Simulation summary

Q: What does HSE give for a $\mathrm{As_{Si}}$-$\mathrm{Si_{C}}$ pair in 4H-silicon carbide in No. 186 (4H polytype, charge 0, spin 1/2, on the hexagonal site of C and the quasi-cubic site of Si, about Cs symmetry, nucleus: C with 4 Si at 1.87 to 1.90 Å, 3.38 Å from the atom with the most spin) (remark: this charge is never the stable one)?
A: The isotropic ¹³C hyperfine coupling a is 29.6 MHz, the axial ¹³C hyperfine coupling b (A∥ = a + 2b) is 0.43 MHz, the net spin on the atom (in its Voronoi cell) is 0.008 electrons, the net s spin on the atom (in its PAW sphere) is 0.004 electrons and the net p spin on the atom (in its PAW sphere) is 0.002 electrons.